DFT results

rVV10 run on F₆InPt in C2/m, germanium substituting for indium, site fraction 1/4 finished: near-Fermi-level density of states (DOS, window half-width ≈ 0.4 eV) = 0.368 states/eV per atom
r²SCAN run on Ge₂Ru₃SiZr₃ in P6̄2m finished: near-Fermi-level density of states (DOS, window half-width ≈ 0.4 eV) = 0.444 states/eV per atom
r²SCAN run on Ta₅W₃ in R32 finished: near-Fermi-level density of states (DOS, window half-width ≈ 0.4 eV) = 0.904 states/eV per atom, enthalpy of mixing ΔH_mix with respect to pure Pm3̄n tantalum and Pm3̄n tungsten = 12.72 meV per atom
HSE12s run on Ag₅CaF₈ in I4̄, carbon substituting for fluorine (2-fold site), site fraction 1/16 finished: near-Fermi-level density of states (DOS, window half-width ≈ 0.4 eV) = 0.139 states/eV per atom
HSEsol run on Ni₂Si₂TaTi in Amm2, neutral silicon vacancy (10-fold site), 24-atom supercell finished: near-Fermi-level density of states (DOS, window half-width ≈ 0.4 eV) = 0.446 states/eV per atom
r²SCAN run on As₂Pd₄Sc in P4₂/mnm, phosphorus substituting for arsenic, site fraction 1/8 finished: near-Fermi-level density of states (DOS, window half-width ≈ 0.4 eV) = 0.540 states/eV per atom
GGA-PBEsol run on C₆HfTa₅ in C2/m, tin substituting for tantalum (site 3 of 3), site fraction 1/15 (remark: doubtful) finished: near-Fermi-level density of states (DOS, window half-width ≈ 0.4 eV) = 0.268 states/eV per atom
r²SCAN+D3(BJ)-ATM+SOC run on Ag₅Pd₄Sn₃ in P3m1 finished: near-Fermi-level density of states (DOS, window half-width ≈ 0.4 eV) = 0.351 states/eV per atom
GGA-PBEsol run on Ba₅InPt₂ in Fmmm, germanium substituting for indium, site fraction 1/4 finished: near-Fermi-level density of states (DOS, window half-width ≈ 0.4 eV) = 0.735 states/eV per atom
r²SCAN run on FePd6In in P4/mmm, Ni substituting for Fe, 1 in 4 finished: near-Fermi-level density of states (DOS, window half-width ≈ 0.4 eV) = 0.732 states/eV per atom, spin polarization near the Fermi level = -22.89 %, total spin magnetic moment of the cell = 15.69 μ_B, highest spin magnetic moment among all atomic sites = 3.595 μ_B
r²SCAN+D3(BJ) run on AgIn₂Nb in P4/mmm, neutral silver vacancy, 32-atom supercell finished: near-Fermi-level density of states (DOS, window half-width ≈ 0.4 eV) = 0.322 states/eV per atom
HISS run on Cu₂GeTi in P4/mmm finished: near-Fermi-level density of states (DOS, window half-width ≈ 0.4 eV) = 0.261 states/eV per atom, Hill shear modulus = 61.28 GPa, polycrystalline Young's modulus (Hill) = 159.5 GPa, c11 = 207.2 GPa, c12 = 156.9 GPa, c13 = 86.74 GPa
LDA run on AgPtRu₂ in Cm, neutral antisite ruthenium on the platinum sublattice, 36-atom supercell finished: near-Fermi-level density of states (DOS, window half-width ≈ 0.4 eV) = 0.896 states/eV per atom
MGGAC run on In₄MgS₈Sn in R3m, silicon substituting for indium (4-fold site), site fraction 1/8 finished: near-Fermi-level density of states (DOS, window half-width ≈ 0.4 eV) = 0.137 states/eV per atom
HSE run on Al₃CuGe₂Mg₃ in P31m, nickel substituting for germanium, site fraction 1/6 finished: near-Fermi-level density of states (DOS, window half-width ≈ 0.4 eV) = 0.222 states/eV per atom
r²SCAN+D3(BJ) run on Pt₃Se₆TaTe₂ in P3m1 finished: near-Fermi-level density of states (DOS, window half-width ≈ 0.4 eV) = 0.342 states/eV per atom